ordered Hf0.5Zr0.5O2 [No. 14] was studied in r2SCAN (remark: doubtful: it includes the strain energy of another functional's geometry), where its energy relative to the C2/m structure equals -18.76 meV/atom.